Computed values

r2SCAN shifted to the HSE06 gap gives Cs₃YAc₂O₆ (C2/m, No. 12) a refractive index along c* at a wavelength of 589 nm of 1.90, a refractive index at 589 nm for light polarized along a of 1.94 and a b-axis refractive index at 589 nm of 1.95. r2SCAN shifted to the HSE06 gap gives Yb₂Zn(SO₄)₂(TeO₃)₂ (P-1, No. 2) a refractive index at 589 nm at 24° to the c axis of 1.67, a principal refractive index at 589 nm (42° from a) of 1.74 and a principal refractive index at 589 nm (48° from a) of 1.74.